First-principles data

Formula	System	Functional	Remark	Result
V_O + F near the interface of a-HfO2 on a-InGaZn4O7	0.2 Å into the a-HfO2 from interface 1	DFT (r2SCAN)	one site in one model; shallow levels aren't counted	q for E_VBM ≤ EF ≤ E_CBM in a-InGaZn4O7 1 e
amorphous InGaZnO4 generated with a cooling rate of 3 K/ps	In atom (bonded to 6 O at 2.06 to 2.45 Å), defect-free quenched configuration #2	r2SCAN with semicore states	such values missed their lab check, which had only other elements; a learned potential made the glass	¹¹⁵In NMR quadrupolar coupling parameter C_Q 243 MHz
neutral Pt atom interacting with a neutral Bi atom in vacuum	CM-frame energies, classical scattering off the repulsive wall of the lowest electronic state found	scalar-relativistic ωB97M-V	not checked against measurements	σm at 100 eV 6.16 Å²; σm at 300 eV 4.14 Å²; σm at 1000 eV 2.44 Å²; σm at 3000 eV 1.41 Å²
surface reaction RhF2* + H* ⟶ RhF* + HF* on the Rh(111) slab	-	rev-vdW-DF2	the saddle is only one stage's, and another may be higher; DFT didn't follow the whole path	length of the breaking Rh-F bond in the transition state 2.06 Å; length of the forming F-H bond in the transition state 1.26 Å; ν_imag of the transition state (magnitude, slab frozen) 882 cm⁻¹; Bader charge on the adsorbate in the transition state (net) -0.38 e; ZPVE correction to the forward barrier height -0.09 eV
L21 ScCu2Ga	DFT-r2SCAN optimised crystal structure	LAK	-	G/A (ballistic) across (001) 0.526 ×10¹⁵ S/m²; G/A (ballistic) across (110) 0.539 ×10¹⁵ S/m²; G/A (ballistic) across (111) 0.570 ×10¹⁵ S/m²
interstitial C at the asymmetric 35.4° grain boundary (1 -4 1)/(-11 -4 5) (Σ27) in fcc Cu	site ranked 59 of 65 from the most stable by a learned potential, 1.23 solute atoms per nm²	r2SCAN + Landauer transport	this method missed its lab check on pure metals' clean boundaries	ΔRA relative to the clean boundary 0.152 fΩ m²; area-normalized resistance 0.319 fΩ m²; average reflection probability R 26.5 %; ballistic Landauer conductance per unit area 0.8313 ×10¹⁵ S/m²
Pbca-phase Hf0.5Zr0.5O2:W (W on 6.25% of cation sites) with compensating cation vacancies on 3.12% of cation sites	0 GPa, Zr15Hf14W2O64 quasirandom supercell, single configuration	r2SCAN+rVV10	-	effective coordination number of oxygen 3.3; mean bond length at O sites 2.118 Å
monoclinic (P21/c) Hf0.5Zr0.5O2 with Ga on 6.25% of the cation sites and compensating vacancies on 1.56% of the O sites	clamped to the polar phase's (001) plane at -1% biaxial strain, in its own lowest orientation, one quasi-random Hf15Zr15Ga2O63 cell	r2SCAN+rVV10	not checked against measurements	shortest lattice parameter of the pseudocubic cell 4.977 Å; length of the middle pseudocubic axis 5.191 Å; longest pseudocubic lattice constant 5.301 Å